Simulation summary

Task: estimate the scalar-relativistic CCSD(T) result for an isolated Os⁰–Bi⁰ atom pair (lowest electronic state found, relative to the separated-atom limit) (remark: not checked against measurements).
Answer: pair interaction energy at an interatomic distance of 0.45 Å 8217.4 eV, pair interaction energy at an interatomic distance of 1 Å 380.0 eV and pair interaction energy at an interatomic distance of 1.1 Å 244.9 eV

Task: estimate the scalar-relativistic LDA result for an isolated Cl⁰–Cr⁰ atom pair (lowest electronic state found, relative to the separated-atom limit) (remark: not checked against measurements).
Answer: pair interaction energy at an interatomic distance of 0.2 Å 7835.9 eV, pair interaction energy at an interatomic distance of 0.25 Å 4991.3 eV, pair interaction energy at an interatomic distance of 0.3 Å 3271.1 eV, pair interaction energy at an interatomic distance of 0.35 Å 2228.9 eV, pair interaction energy at an interatomic distance of 0.4 Å 1566.2 eV and pair interaction energy at an interatomic distance of 0.45 Å 1127.9 eV

Q: What does scalar-relativistic LDA give for an isolated Mn⁰–Hf⁰ atom pair (lowest electronic state found, relative to the separated-atom limit) (remark: not checked against measurements; lacks spin-orbit coupling, which matters here)?
A: The pair interaction energy at an interatomic distance of 1.6 Å is -0.668 eV, the pair interaction energy at an interatomic distance of 1.8 Å is -3.313 eV and the pair interaction energy at an interatomic distance of 2 Å is -3.442 eV.

Q: What does scalar-relativistic MP2 give for an isolated B⁰–Ge⁰ atom pair (lowest electronic state found, relative to the separated-atom limit) (remark: not checked against measurements)?
A: The pair interaction energy at an interatomic distance of 0.8 Å is 70.33 eV, the pair interaction energy at an interatomic distance of 0.9 Å is 44.86 eV, the pair interaction energy at an interatomic distance of 1 Å is 28.89 eV, the pair interaction energy at an interatomic distance of 1.1 Å is 18.41 eV, the pair interaction energy at an interatomic distance of 1.2 Å is 11.05 eV and the pair interaction energy at an interatomic distance of 1.3 Å is 6.274 eV.

Q: What does scalar-relativistic CCSD(T) give for an isolated pair of neutral Si and Cl atoms (lowest electronic state found, relative to the separate atoms) (remark: not checked against measurements)?
A: The pair interaction energy at an interatomic distance of 0.125 Å is 11902.9 eV, the pair interaction energy at an interatomic distance of 0.15 Å is 8699.1 eV, the pair interaction energy at an interatomic distance of 0.2 Å is 5035.1 eV, the pair interaction energy at an interatomic distance of 0.25 Å is 3164.7 eV, the pair interaction energy at an interatomic distance of 0.3 Å is 2140.7 eV and the pair interaction energy at an interatomic distance of 0.35 Å is 1546.1 eV.

Q: What does scalar-relativistic ωB97M-V give for an isolated Co⁰–Nb⁰ atom pair (lowest electronic state found, relative to the separated-atom limit) (remark: not checked against measurements)?
A: The pair interaction energy at an interatomic distance of 1.2 Å is 33.28 eV, the pair interaction energy at an interatomic distance of 1.3 Å is 18.38 eV, the pair interaction energy at an interatomic distance of 1.4 Å is 9.521 eV, the pair interaction energy at an interatomic distance of 1.5 Å is 4.465 eV, the pair interaction energy at an interatomic distance of 1.6 Å is 1.713 eV and the pair interaction energy at an interatomic distance of 1.8 Å is -0.286 eV.

Task: estimate the scalar-relativistic LDA result for an isolated pair of neutral La and Bi atoms (lowest electronic state found, relative to the separate atoms) (remark: not checked against measurements; lacks spin-orbit coupling, which matters here).
Answer: pair interaction energy at an interatomic distance of 2 Å 5.932 eV, pair interaction energy at an interatomic distance of 2.2 Å 0.361 eV, pair interaction energy at an interatomic distance of 2.4 Å -2.504 eV and pair interaction energy at an interatomic distance of 2.6 Å -3.646 eV

Q: What does scalar-relativistic LDA give for an isolated C⁰–Ca⁰ atom pair (lowest electronic state found, relative to the separated-atom limit) (remark: not checked against measurements)?
A: The pair interaction energy at an interatomic distance of 0.1 Å is 8939.0 eV, the pair interaction energy at an interatomic distance of 0.125 Å is 6285.5 eV, the pair interaction energy at an interatomic distance of 0.15 Å is 4649.4 eV, the pair interaction energy at an interatomic distance of 0.2 Å is 2773.3 eV, the pair interaction energy at an interatomic distance of 0.25 Å is 1758.8 eV and the pair interaction energy at an interatomic distance of 0.3 Å is 1165.9 eV.